Simulation summary

amorphous In-Zn-O with In:Zn = 1:2, Zn atom (bonded to 4 O; 3.95 Å from the defect) at an O vacancy (charge +2; the missing O was bonded to 4 Zn; nearest metals Zn at 2.0 Å, Zn at 2.1 Å, Zn at 2.3 Å, Zn at 2.5 Å and Zn at 3.5 Å) by r²SCAN (remark: such values missed their lab check; a learned potential made the glass; includes a lasting rearrangement of the glass) => ⁶⁷Zn NMR quadrupolar coupling parameter C_Q 22.1 MHz, electric field gradient asymmetry parameter 0.79
amorphous In-Zn-O with In:Zn = 1:5, Zn atom (bonded to 4 O at 1.94 to 2.00 Å) (the lower in coupling of 2 such), melt-quench model no. 3, without defects by r²SCAN with semicore states (remark: such values missed their lab check; a learned potential made the glass) => ⁶⁷Zn NMR quadrupolar coupling parameter C_Q -11.4 MHz
amorphous Ga-Zn-O with Ga:Zn = 1:5, Zn atom (bonded to 4 O at 1.94 to 2.05 Å), melt-quench model no. 4, without defects by r²SCAN with semicore states (remark: such values missed their lab check; a learned potential made the glass) => ⁶⁷Zn NMR quadrupolar coupling parameter C_Q 24.0 MHz
amorphous 1:3:6 indium-gallium-zinc oxide, Zn atom (bonded to 4 O; 3.93 Å from the defect) at interstitial H (charge -1; as H on metal; nearest metals Zn at 1.6 Å, Zn at 1.7 Å, Zn at 2.8 Å, Zn at 2.8 Å and Ga at 2.9 Å) by LAK on r²SCAN geometries (remark: such values missed their lab check; a learned potential made the glass; usually not the lowest form at this charge; includes a lasting rearrangement of the glass) => ⁶⁷Zn NMR quadrupolar coupling parameter C_Q 23.7 MHz